DFT-r2SCAN predicts that InB3O6 (Ibam) has a r2SCAN electronic dielectric constant of 3.29.

DFT-r2SCAN gives lithium azide (LiN3) (C2/m) a r2SCAN electronic dielectric constant of 2.81.

DFT-r2SCAN gives Sr2AlSbO6 (Fm-3m) a r2SCAN electronic dielectric constant of 3.64.